Simulation summary

formula & space group & system & functional & result \\
\hline
ordered Ga$_{0.75}$Al$_{0.25}$P & P$\bar{4}$3m, No. 215 & erbium atom occupying a gallium lattice site (ErGa), ordered alloy & DFT-r2SCAN & net atomic charge of Er from Bader analysis, defect charge state 0 1.74 e \\
CaF$_2$ & Fm$\bar{3}$m, No. 225 & erbium atom occupying a calcium lattice site (ErCa) & DFT-r2SCAN & net atomic charge of Er from Bader analysis, defect charge state +1 2.39 e \\